Crystal; Case; Theory; Result
first transition state in the aqueous cleavage of the Si-O bond of Si(OH)2-O in the ring Si(OH)2O(SiH2O)4 (a cluster model of SiO2) by HF2⁻ with NH4⁺; "3 further explicit waters, etchant at 1 mol/L, its parts already together, associative path; at this point: Si-F forms"; ωB97M-V/SMD//B3LYP-D4; "WBI(Si–O_leaving) 0.67; IAO atomic charge at the Si centre 1.90 e; IAO partial charge of the leaving oxygen atom -1.02 e; Wiberg bond order of the Si–F bond being formed 0.21"
the first transition state in the aqueous cleavage of the Si-O bond of Si(OH)F2-OSiH3 (a cluster model of SiO2) by OH⁻; "2 further explicit waters, etchant at 1 mol/L, associative path; at this point: Si-O forms and 2 H transfers"; ωB97M-V/SMD//B3LYP-D4; "WBI(Si–O_leaving) 0.71; IAO atomic charge at the Si centre 1.99 e; IAO partial charge of the leaving oxygen atom -1.03 e; Wiberg bond order of the Si–O bond being formed 0.25"
the third transition state in the aqueous cleavage of the Si-O bond of Si(NH2)3-OSiH3 (a cluster model of silicon oxynitride) by H3PO4 with H3O⁺; "3 further explicit waters, etchant at 1 mol/L, its parts already together, associative path; at this point: Si-O forms and H transfer"; ωB97M-V/SMD//B3LYP-D4; "WBI(Si–O_leaving) 0.73; IAO atomic charge at the Si centre 1.83 e; IAO partial charge of the leaving oxygen atom -1.01 e; Wiberg bond order of the Si–O bond being formed 0.06"
second intermediate in the aqueous cleavage of the Si-O bond of Si(CH3)2(OH)-OSi(OH)3 (a cluster model of a low-k organosilicate) by HF with H3PO4; "3 further explicit waters, etchant at 1 mol/L, its parts already together, associative path; at this point: adduct"; ωB97M-V/SMD//B3LYP-D4; "WBI(Si–O_leaving) 0.44; IAO atomic charge at the Si centre 1.68 e; IAO partial charge of the leaving oxygen atom -1.01 e; WBI(Si–F, new bond) 0.41"
second transition state for cleavage of the Si–O bond in the SiO2 cluster model SiF3-OSi(OH)3 by HF2⁻ in water; "no further explicit waters, etchant at 1 mol/L, associative path; at this point: Si-F forms and H transfer"; ωB97M-V/SMD//B3LYP-D4; "WBI(Si–O_leaving) 0.44; IAO atomic charge at the Si centre 2.03 e; IAO partial charge of the leaving oxygen atom -0.94 e; Wiberg bond order of the Si–F bond being formed 0.24"
the intermediate in the aqueous cleavage of the Si-O bond of Si(OH)2F-OSiH3 (a cluster model of SiO2) by HF2⁻; "no further explicit waters, etchant at 1 mol/L, associative path; at this point: adduct"; ωB97M-V/SMD//B3LYP-D4; "WBI(Si–O_leaving) 0.67; IAO atomic charge at the Si centre 1.96 e; IAO partial charge of the leaving oxygen atom -1.03 e"
intermediate in the aqueous cleavage of the Si-O bond of Si(OH)3-OPO(OH)2 (a cluster model of phosphosilicate glass) by HO2⁻ (keeping its O-O bond); "3 further explicit waters, etchant at 1 mol/L, associative path; at this point: adduct"; ωB97M-V/SMD//B3LYP-D4; "WBI(Si–O_leaving) 0.47; IAO atomic charge at the Si centre 1.86 e; IAO partial charge of the leaving oxygen atom -0.99 e"
the third intermediate in the aqueous cleavage of the Si-O bond of SiF3-OSiH3 (a cluster model of SiO2) by OH⁻; "6 further explicit waters, etchant at 1 mol/L, associative path; at this point: adduct"; ωB97M-V/SMD//B3LYP-D4; "WBI(Si–O_leaving) 0.48; IAO atomic charge at the Si centre 1.91 e; IAO partial charge of the leaving oxygen atom -0.98 e"
the intermediate in the aqueous cleavage of the Si-O bond of Si(OSiH3)(OH)2-OSiH3 (a cluster model of SiO2) by acid hydrolysis with H3O⁺; "1 further explicit water, etchant at 1 mol/L, associative path; at this point: adduct"; ωB97M-V/SMD//B3LYP-D4; "WBI(Si–O_leaving) 0.45; IAO atomic charge at the Si centre 1.91 e; IAO partial charge of the leaving oxygen atom -0.84 e"
third transition state in the aqueous cleavage of the Si-O bond of Si(CH3)(OH)2-OSi(OH)3 (a cluster model of a low-k organosilicate) by H2F3⁻; "3 further explicit waters, etchant at 1 mol/L, associative path; at this point: Si-O breaks"; ωB97M-V/SMD//B3LYP-D4; "WBI(Si–O_leaving) 0.18; IAO atomic charge at the Si centre 1.86 e; IAO partial charge of the leaving oxygen atom -0.90 e"
third intermediate in the aqueous cleavage of the Si-O bond of SiF3-OSn(OH)3 (a cluster model of a silicate of Sn) by H3PO4; "3 further explicit waters, etchant at 1 mol/L, associative path; at this point: adduct"; ωB97M-V/SMD//B3LYP-D4; "WBI(Si–O_leaving) 0.47; IAO atomic charge at the Si centre 1.96 e; IAO partial charge of the leaving oxygen atom -0.84 e"
the second transition state in the aqueous cleavage of the Si-O bond of Si(OSiH3)3-OSiH3 (a cluster model of SiO2) by two HF; "3 further explicit waters, etchant at 1 mol/L, its parts already together, associative path; at this point: H transfer"; ωB97M-V/SMD//B3LYP-D4; "WBI(Si–O_leaving) 0.68; IAO atomic charge at the Si centre 1.90 e; IAO partial charge of the leaving oxygen atom -1.00 e"
first intermediate in the aqueous cleavage of the Si-O bond of Si(OSiH3)2(OH)-OSiH3 (a cluster model of SiO2) by HF with H3PO4; "3 further explicit waters, etchant at 1 mol/L, its parts already together, associative path; at this point: adduct"; ωB97M-V/SMD//B3LYP-D4; WBI(Si–O_leaving) 0.68
intermediate 1 in the scission of the Si-O bond of SiO2 (cluster model Si(OSiH3)F2-OSiH3) by H3PO4 in an aqueous medium; "4 further explicit waters, etchant at 1 mol/L, associative path; at this point: adduct"; ωB97M-V/SMD//B3LYP-D4; "WBI(Si–O_leaving) 0.67; IAO atomic charge at the Si centre 1.95 e; IAO partial charge of the leaving oxygen atom -1.00 e"
first transition state for hydrolysis of the Si-O bond of the SiO2 cluster model SiF3-OSiH3 in aqueous solution; "4 further explicit waters, in pure water, associative path; at this point: Si-O forms"; ωB97M-V/SMD//B3LYP-D4; "WBI(Si–O_leaving) 0.77; IAO atomic charge at the Si centre 2.08 e; IAO partial charge of the leaving oxygen atom -1.02 e; Wiberg bond order of the Si–O bond being formed 0.22"
intermediate in the aqueous cleavage of the Si-O bond of Si(OH)2-O in the ring Si(OH)2O(SiH2O)3 (a cluster model of SiO2) by HO2⁻ (keeping its O-O bond); "3 further explicit waters, etchant at 1 mol/L, associative path; at this point: adduct"; ωB97M-V/SMD//B3LYP-D4; "WBI(Si–O_leaving) 0.62; IAO atomic charge at the Si centre 1.86 e; IAO partial charge of the leaving oxygen atom -1.01 e"